Simulation summary

Within r2SCAN molecular dynamics, one impact of a neutral 25 eV Ar atom on clean Si(100) (p(2×2), buckled dimers) (incident along the normal, on a line that passes 1.79 Å from Si at the top and 0.84 Å from Si 1.4 Å below the top, slab at 0 K) (remark: not checked against measurements; one trajectory, not a mean) is found to have an outgoing kinetic energy of the scattered argon projectile of 1.07 eV, a retained energy fraction of reflected Ar of 4.3 %, an angle of reflection θ_r of Ar relative to the normal of 29 deg and a scattering angle θ of reflected argon (from the direction of incidence) of 151 deg. Within r2SCAN molecular dynamics, one impact of a neutral 14 eV Ar atom on (0001)-oriented graphite (incident at 60° from the normal, on a line that passes 1.62 Å from C at the top and 0.99 Å from C at the top, slab at 0 K) (remark: not checked against measurements; one trajectory, not a mean) is found to have an outgoing kinetic energy of the scattered argon projectile of 9.45 eV, a retained energy fraction of reflected Ar of 67.5 %, an angle of reflection θ_r of Ar relative to the normal of 67 deg and a scattering angle θ of reflected argon (from the direction of incidence) of 53 deg.